DFT results

Ti4Si2SnPb in P2/m was studied in r2SCAN, where its density ρ equals 6.244 g cm⁻³, its ⟨d<sub>NN</sub>⟩ equals 2.592 Å, its a equals 6.076 Å, its b-axis lattice constant equals 3.511 Å, its lattice parameter c equals 7.432 Å and its cell angle beta (conventional cell) equals 105.9 °.

Within r2SCAN, ScTaZr6 in P-6m2 is found to have a density ρ of 7.059 g cm⁻³, a ⟨d<sub>NN</sub>⟩ of 3.139 Å, an a of 6.415 Å, a lattice parameter c of 5.103 Å and an avg. NN distance at the Ta site (12 neighbors) of 3.166 Å.

LaLuCl<sub>2</sub>Br<sub>4</sub> in C2, no. 5 was studied in HSE06+D3, where its density ρ equals 3.940 g cm⁻³, its ⟨d<sub>NN</sub>⟩ equals 2.703 Å, its a equals 7.364 Å, its b-axis lattice constant equals 12.39 Å, its lattice parameter c equals 6.932 Å and its cell angle beta (conventional cell) equals 110.2 °.

the Ir-Fe compound Ir<sub>8</sub>Fe in I4/mmm, no. 139 was studied in r2SCAN, where its density ρ equals 20.98 g cm⁻³, its ⟨d<sub>NN</sub>⟩ equals 2.695 Å, its a equals 8.119 Å, its lattice parameter c equals 3.827 Å and its avg. NN distance at the Fe site (12 neighbors) equals 2.698 Å.

Within r2SCAN, GeSnC in Ima2, no. 46 is found to have a density ρ of 6.287 g cm⁻³, a ⟨d<sub>NN</sub>⟩ of 2.028 Å, an a of 2.738 Å, a b-axis lattice constant of 6.068 Å, a lattice parameter c of 12.93 Å and an average distance from the Sn site to its first coordination shell of 2.487 Å.

Within r2SCAN, Ga<sub>4</sub>AlBN<sub>4</sub>Sb<sub>2</sub> in Cm, no. 8 is found to have a density ρ of 5.842 g cm⁻³, a ⟨d<sub>NN</sub>⟩ of 1.929 Å, an a of 6.124 Å, a b-axis lattice constant of 10.07 Å, a lattice parameter c of 6.099 Å and a cell angle beta (conventional cell) of 111.3 °.

Within HSE06+D3, C<sub>4</sub>H<sub>10</sub>N<sub>4</sub>S<sub>2</sub> in P2<sub>1</sub>/c, no. 14 is found to have a density ρ of 1.493 g cm⁻³, a ⟨d<sub>NN</sub>⟩ of 1.160 Å, an a of 5.891 Å, a b-axis lattice constant of 4.968 Å, a lattice parameter c of 13.86 Å and a cell angle beta (conventional cell) of 102.2 °.

Within r2SCAN, Ta2Si5C4Ge3 in R3m (at 1 GPa) is found to have a density ρ of 6.279 g cm⁻³, a ⟨d<sub>NN</sub>⟩ of 2.074 Å and an average distance from the Ta site to its first coordination shell of 2.087 Å.

the potassium indium molybdenum oxide KInMo<sub>2</sub>O<sub>8</sub> in P-3m1, no. 164 was studied in HSE06, where its density ρ equals 3.600 g cm⁻³, its ⟨d<sub>NN</sub>⟩ equals 1.876 Å, its a equals 5.845 Å, its lattice parameter c equals 7.386 Å and its avg. NN distance at the K site (20 neighbors) equals 3.414 Å.

Ag<sub>2</sub>HgGeS<sub>2</sub>Te<sub>2</sub> in Ama2, no. 40 was studied in r2SCAN, where its density ρ equals 6.091 g cm⁻³, its ⟨d<sub>NN</sub>⟩ equals 2.477 Å, its a equals 8.636 Å, its b-axis lattice constant equals 8.778 Å and its lattice parameter c equals 11.63 Å.

Within PBEsol, MnNiSi4 in P4/mmm is found to have a density ρ of 4.916 g cm⁻³, a ⟨d<sub>NN</sub>⟩ of 2.357 Å, an a of 2.737 Å, a lattice parameter c of 10.19 Å and an avg. NN distance at the Ni site (8 neighbors) of 2.394 Å.

Within HSE06+D3, the titanium platinum sulfide Ti<sub>3</sub>PtS<sub>8</sub> in P-3m1, no. 164 is found to have a density ρ of 4.231 g cm⁻³, a ⟨d<sub>NN</sub>⟩ of 2.400 Å, an a of 3.428 Å, a lattice parameter c of 22.96 Å and an avg. NN distance at the Ti site (6 neighbors) of 2.416 Å.

HfSnMnN in Cmcm was studied in r²SCAN+rVV10, where its density ρ equals 8.738 g cm⁻³, its ⟨d<sub>NN</sub>⟩ equals 2.109 Å, its a equals 3.091 Å, its b-axis lattice constant equals 25.45 Å, its lattice parameter c equals 3.539 Å and its avg. NN distance at the Mn site (2 neighbors) equals 2.038 Å.

Lu2FeGaC in P4/mmm was studied in r2SCAN, where its density ρ equals 9.788 g cm⁻³, its ⟨d<sub>NN</sub>⟩ equals 2.281 Å, its a equals 4.771 Å, its lattice parameter c equals 3.633 Å and its avg. NN distance at the Lu site (2 neighbors) equals 2.386 Å.

Within r2SCAN, the Ir-Pt-Pd-Au compound IrPtPd<sub>4</sub>Au<sub>2</sub> in I4/mmm, no. 139 is found to have a density ρ of 16.21 g cm⁻³, a ⟨d<sub>NN</sub>⟩ of 2.752 Å, an a of 3.949 Å, a lattice parameter c of 15.86 Å and an avg. NN distance at the Ir site (12 neighbors) of 2.756 Å.

the Sr-Ag-Bi compound Sr<sub>2</sub>AgBi in Pm-3m, no. 221 was studied in r2SCAN, where its density ρ equals 6.265 g cm⁻³, its ⟨d<sub>NN</sub>⟩ equals 3.483 Å and its a equals 8.050 Å.

Nb2O5 in Pbam was studied in r2SCAN, where its density ρ equals 3.677 g cm⁻³, its lattice parameter c equals 3.543 Å and its avg. NN distance at the Nb site (5 neighbors) equals 1.928 Å. In experiments on Nb2O5 (monoclinic), the density is 4.6 g/cm³.

Within r2SCAN, the strontium aluminum phosphide SrAl<sub>2</sub>P<sub>2</sub> in P6<sub>3</sub>/mmc, no. 194 is found to have a density ρ of 2.969 g cm⁻³, a ⟨d<sub>NN</sub>⟩ of 2.570 Å, an a of 3.900 Å, a lattice parameter c of 17.29 Å and an avg. NN distance at the Sr site (6 neighbors) of 3.057 Å.

FeSi-type RuSi in P213 (+2.4% uniaxial strain along [110]) was studied in HSE06, where its density ρ equals 8.252 g cm⁻³, its ⟨d<sub>NN</sub>⟩ equals 2.368 Å, its minimum first-shell distance around Si equals 2.355 Å, its longest Si–neighbour distance in the first coordination sphere equals 2.986 Å and its mean lateral strain ε<sub>lat</sub> equals -0.596 %. Experimentally, unstrained RuSi (FeSi type, P213) has a density of 8.25 g/cm³.

LiNCO in Pm, no. 6 was studied in rev-vdW-DF2, where its density ρ equals 1.851 g cm⁻³, its ⟨d<sub>NN</sub>⟩ equals 1.414 Å, its a equals 3.185 Å, its b-axis lattice constant equals 5.498 Å, its lattice parameter c equals 5.179 Å and its cell angle beta (conventional cell) equals 104.5 °.

GaSCl in Amm2, no. 38 was studied in HSE06+D3, where its density ρ equals 2.688 g cm⁻³, its ⟨d<sub>NN</sub>⟩ equals 2.143 Å, its a equals 3.586 Å, its b-axis lattice constant equals 7.136 Å, its lattice parameter c equals 6.626 Å and its average distance from the Cl site to its first coordination shell equals 2.123 Å.

the platinum cobalt germanide Pt<sub>3</sub>Co<sub>4</sub>Ge<sub>4</sub> in P3m1, no. 156 was studied in r2SCAN, where its density ρ equals 11.89 g cm⁻³, its ⟨d<sub>NN</sub>⟩ equals 2.412 Å, its a equals 3.991 Å, its lattice parameter c equals 11.26 Å and its average distance from the Co site to its first coordination shell equals 2.600 Å.

the magnesium molybdenum selenide Mg<sub>2</sub>MoSe<sub>5</sub> in Cmcm, no. 63 (under 15 GPa pressure) was studied in PBEsol, where its density ρ equals 6.279 g cm⁻³, its ⟨d<sub>NN</sub>⟩ equals 2.445 Å and its average distance from the Se site to its first coordination shell equals 2.556 Å.

Within PBEsol, YMnOTe<sub>2</sub> in C2/m, no. 12 is found to have a density ρ of 6.641 g cm⁻³, a ⟨d<sub>NN</sub>⟩ of 2.412 Å, an a of 11.69 Å, a b-axis lattice constant of 3.846 Å, a lattice parameter c of 9.255 Å and a cell angle beta (conventional cell) of 94.30 °.

the Ta-W-Rh compound TaW<sub>2</sub>Rh in Fm-3m, no. 225 was studied in PBEsol, where its density ρ equals 17.26 g cm⁻³, its ⟨d<sub>NN</sub>⟩ equals 2.730 Å, its a equals 6.305 Å and its avg. NN distance at the Rh site (8 neighbors) equals 2.730 Å.

Within r2SCAN, cubic Laves phase Au<sub>2</sub>Pb (-0.5% biaxial strain parallel to (001)) is found to have a density ρ of 15.40 g cm⁻³, a ⟨d<sub>NN</sub>⟩ of 2.994 Å, a minimum first-shell distance around Pb of 3.322 Å, a longest Pb–neighbour distance in the first coordination sphere of 3.479 Å and an ε<sub>zz</sub> (z normal to the (001) plane) of 0.613 %.

the Sc-Cu-Au compound Sc<sub>3</sub>CuAu in P2/m, no. 10 was studied in r2SCAN, where its density ρ equals 6.320 g cm⁻³, its ⟨d<sub>NN</sub>⟩ equals 2.791 Å, its a equals 5.677 Å, its b-axis lattice constant equals 4.582 Å, its lattice parameter c equals 7.988 Å and its cell angle beta (conventional cell) equals 90.42 °.

the vanadium sulfide V<sub>2</sub>S<sub>5</sub> in Pmmn, no. 59 was studied in r²SCAN+D3(BJ), where its density ρ equals 2.537 g cm⁻³, its ⟨d<sub>NN</sub>⟩ equals 2.126 Å, its a equals 4.262 Å, its b-axis lattice constant equals 13.82 Å, its lattice parameter c equals 5.827 Å and its average distance from the S site to its first coordination shell equals 2.259 Å. In experiments on V2S5 (phase not stated), the density is 3 g/cm³ (specific gravity).

Within PBEsol, the Zr-Fe-Ir compound Zr<sub>4</sub>FeIr<sub>3</sub> in I4/mmm, no. 139 is found to have a density ρ of 12.12 g cm⁻³, a ⟨d<sub>NN</sub>⟩ of 2.782 Å, an a of 4.615 Å, a lattice parameter c of 12.82 Å and an avg. NN distance at the Zr site (14 neighbors) of 2.996 Å.

Within r²SCAN+D3(BJ), HfSn4S4Se6 in P3m1 is found to have a density ρ of 5.613 g cm⁻³, a ⟨d<sub>NN</sub>⟩ of 2.639 Å, an a of 3.747 Å, a lattice parameter c of 30.54 Å and an avg. NN distance at the Hf site (6 neighbors) of 2.613 Å.

Within PBEsol, Sc2MnCo3 in Cmmm is found to have a density ρ of 6.681 g cm⁻³, a ⟨d<sub>NN</sub>⟩ of 2.522 Å, an a of 4.162 Å, a b-axis lattice constant of 12.63 Å, a lattice parameter c of 3.043 Å and an average distance from the Co site to its first coordination shell of 2.731 Å.

Within r2SCAN, the Co-Pt-Ni compound Co<sub>2</sub>Pt<sub>2</sub>Ni<sub>3</sub> in Cm, no. 8 is found to have a density ρ of 13.36 g cm⁻³, a ⟨d<sub>NN</sub>⟩ of 2.529 Å, an a of 8.105 Å, a b-axis lattice constant of 3.665 Å, a lattice parameter c of 5.792 Å and a cell angle beta (conventional cell) of 98.59 °.